one tungsten adatom on a 1×1 commensurate niobium overlayer two atomic layers thick on Ta(110) by r2SCAN+rVV10 (remark: the added element's arrangement is assumed) → distance to the nearest Nb atom (at its lowest site) 2.44 Å, height above the clean surface's outermost atom (at its lowest site) 1.62 Å, Bader charge (at its lowest site) -0.65 e, magnitude of its Hirshfeld spin moment (at its lowest site) 0.00 μB
single Nb adatom at a step running parallel to the close-packed rows of Nb(110) by DFT-PBEsol → distance to the nearest Nb atom (at the step's foot) 2.52 Å, Bader charge (at the step's foot) -0.12 e, magnitude of its Hirshfeld spin moment (at the step's foot) 0.00 μB